Calculated properties

rev-vdW-DF2 predicts that a bilayer of MoSSe (S-Mo-Se from the bottom) on MoSSe (Se-Mo-S from the bottom) sliding from AbA BcB to AbA CaC stacking (under a vertical pressure of 2 GPa, sites lettered from the bottom, anions in capitals) (remark: not checked against measurements; sensitive to the choice of valence shells) has a shear domain-wall energy per unit length in the FK model of 1.253 eV/nm, a line energy of a tensile domain wall in the Frenkel-Kontorova model of 2.011 eV/nm and a domain wall (DW) width (tensile type, Frenkel-Kontorova estimate) of 4.53 nm.
optB86b-vdW predicts that a parallel-stacked WSi2N4 bilayer on the sliding path from AbBcBbA BcCaCcB to AbBcBbA CaAbAaC stacking (strain: -4% biaxial, stacking order: bottom → top, anions: uppercase) (remark: not checked against measurements) has a shear domain-wall energy per unit length in the FK model of 1.447 eV/nm, a line energy of a tensile domain wall in the Frenkel-Kontorova model of 2.508 eV/nm and a domain wall (DW) width (tensile type, Frenkel-Kontorova estimate) of 15.04 nm.
r2SCAN+rVV10 predicts that a bilayer of WSSe (Se-W-S from the bottom) on WSSe (S-W-Se from the bottom) sliding from AbA BcB to AbA CaC stacking (under a vertical pressure of 8 GPa, sites lettered from the bottom, anions in capitals) (remark: not checked against measurements) has a shear domain-wall energy per unit length in the FK model of 1.823 eV/nm, a line energy of a tensile domain wall in the Frenkel-Kontorova model of 2.895 eV/nm and a domain wall (DW) width (tensile type, Frenkel-Kontorova estimate) of 3.62 nm.
DFT-LDA predicts that a bilayer of α-In2Se3-type In2S3 (fourfold side up) on α-In2Se3-type In2S3 (fourfold side down) sliding from AbBcA BaCcB to AbBcA CbAaC stacking (strain: +2% biaxial, stacking order: bottom → top, anions: uppercase) (remark: not checked against measurements) has a shear domain-wall energy per unit length in the FK model of 0.807 eV/nm, a line energy of a tensile domain wall in the Frenkel-Kontorova model of 1.437 eV/nm and a domain wall (DW) width (tensile type, Frenkel-Kontorova estimate) of 5.32 nm.
DFT-LDA predicts that a bilayer of α-In2Se3-type Al2Te3 (fourfold side up) on α-In2Se3-type Al2Te3 (fourfold side down) sliding from AbBcA BaCcB to AbBcA CbAaC stacking (atomic planes listed from the bottom, A/B/C for anions and a/b/c for cations) (remark: not checked against measurements) has a shear domain-wall energy per unit length in the FK model of 0.784 eV/nm, a line energy of a tensile domain wall in the Frenkel-Kontorova model of 1.367 eV/nm and a domain wall (DW) width (tensile type, Frenkel-Kontorova estimate) of 6.52 nm.